Task: estimate the RPBE//rev-vdW-DF2 result for the reaction Ir(acac)* → Ir* + acac* on Al/Ir-terminated IrAl(110) (acac: acetylacetonate) (remark: this method puts whole depositions too far uphill).
Answer: reaction energy (each species adsorbed separately) 0.10 eV

Q: What does HSE06-D3(BJ)//r2SCAN+rVV10 give for the reaction 2 As (top layer) → As2(g) + a dimer vacancy (desorption of a group V dimer) at the two atoms of one dimer (bare As and bare As) on clean GaAs(001)-c(4×4)β surface (central member of a block of dimers, supercell area 1.28 nm²) (remark: not checked against measurements; for the first to leave a perfect terrace)?
A: The reaction energy (to the separated products) is 5.25 eV.

Task: estimate the rev-vdW-DF2//r2SCAN+rVV10 result for the reaction MoCl4* → MoCl3* + Cl* (further dissociation; following MoCl5 → MoCl4* + Cl*; the grafted Mo is bonded to three Cu of the surface) on bare Cu(111) (0.88 nm² cell) (remark: not checked against measurements).
Answer: reaction energy 0.43 eV

Task: estimate the rev-vdW-DF2//r2SCAN+rVV10 result for the reaction O-H* + Mo(NtBu)2(NMe2)2 → O-Mo(NtBu)2(NMe2)* + HNMe2 (Mo(NtBu)2(NMe2)2 = bis(tert-butylimido)bis(dimethylamido)molybdenum) on a-Ta2O5 with a surface OH coverage of 4.7 per nm² (cell footprint 1.27 nm²) (remark: not checked against measurements; one patch of a glass that a learned potential made; the slab has a lower form).
Answer: reaction energy (from the separated reactants to the adsorbed products) -2.03 eV, reaction energy (from the separated reactants to the separated products) -1.17 eV and desorption energy of the gaseous product 0.86 eV

Task: estimate the optB88-vdW//rev-vdW-DF2 result for CH2NH(ads) → CH2N(ads) + H(ads) on the Mo(110) surface (remark: not checked against measurements).
Answer: reaction energy (each species adsorbed separately) -0.64 eV

Task: estimate the r2SCAN+rVV10//rev-vdW-DF2 result for dissociation of adsorbed SiCl3 into SiCl2* and Cl* on Si-terminated C54 TiSi2(111) (remark: not checked against measurements).
Answer: reaction energy (each species adsorbed separately) 0.09 eV

Q: What does rev-vdW-DF2//r2SCAN+rVV10 give for the reaction N-H* + Ru(tmm)(CO)3 → N-Ru(CO)3(tmm·H)* (with one of the surface's NH2 pulled off it and onto the Ru in the product's settled form, so that the unit has no bond to the surface; Ru(tmm)(CO)3 = tricarbonyl(trimethylenemethane)ruthenium) on AlN(0001) surface terminated by NH2 on three quarters of the top Al and by NH3 on the remaining quarter (cell footprint 1.00 nm²) (remark: not checked against measurements; a product has no bond to the surface, and might desorb; other bonds change too; the polar slab has an unscreened field)?
A: The reaction energy (from the separated reactants to the adsorbed products, with the surface annealed) is 1.43 eV.

Task: estimate the rev-vdW-DF2//r2SCAN+rVV10 result for the reaction HfCp(NMe2)3 → C11H22HfN3* + H* (by C-H scission; HfCp(NMe2)3 = (cyclopentadienyl)tris(dimethylamido)hafnium) at a full inhibitor layer of pyrrole (bound by pyrrole → C4H4N* + ½ H2; 4.7 per nm²), less one molecule per cell, on W (110), bare (cell footprint 1.48 nm²) (remark: not checked against measurements; a product has no bond to the surface, and might desorb).
Answer: reaction energy (from the separated reactants to the adsorbed products) -0.22 eV